At the rSCAN level, KMgTlF4 in I4mm (remark: doubtful: it includes the strain energy of another functional's geometry) shows an E_form of -3.06 eV atom⁻¹.
According to hybrid DFT (HSE06), InGa5NPAs4 in Pmm2 has an E_form of -0.36 eV atom⁻¹.
At the DFT (r2SCAN) level, Ta3VC2 in Pm shows an E_form of -0.66 eV atom⁻¹.
At the SOGGA level, W2CuPt in P4/mmm shows an E_form of 0.10 eV atom⁻¹.